Calculated properties

We ran r²SCAN on orthorhombic perovskite SrRhO3(011) surface and found that its work function Φ is 4.35 eV.
When the (10-12) surface of RuIr2Zn9 (P-3m1) is calculated with r²SCAN, the work function Φ is 4.05 eV.
We ran r²SCAN on SrZr4C3N2(10-17) surface (R-3m, #166) and found that its work function Φ is 2.23 eV.
We ran r²SCAN on nickel digermanide(111) surface (Fm-3m, #225) (ISPIN = 1) and found that its work function Φ is 4.55 eV.
When Hf2O2N(110) surface (Immm, #71) is calculated with r²SCAN+D4, the work function Φ is 3.86 eV.
When Cu3Au-type Pt3Pb(211) surface is calculated with r²SCAN, the work function Φ is 4.61 eV.
When ditungsten trinitride(11-22) surface (P6_3/mcm, #193) is calculated with r²SCAN, the work function Φ is 4.71 eV.
When Au4Ti11N8(0001) surface (R-3m, #166) is calculated with GGA-PBEsol, the work function Φ is 4.43 eV.
We ran r²SCAN on the (001) surface of Zr5Ge3Te (Cmcm) and found that its work function Φ is 3.53 eV.
We ran r²SCAN on the (111) surface of HfTaBC (Cmcm) and found that its work function Φ is 3.93 eV.
We ran r²SCAN on Th2GeTe(0001) surface (R-3m, #166) and found that its work function Φ is 4.23 eV.
When LaNi2Rh3(21-31) surface (P6/mmm, #191) (ISPIN = 1) is calculated with r²SCAN, the work function Φ is 4.09 eV.